DFT results

Task: estimate the optB88-vdW result for V2Ru3Ir3 (space group R-3m).
Answer: volume 14.0 Å³ per atom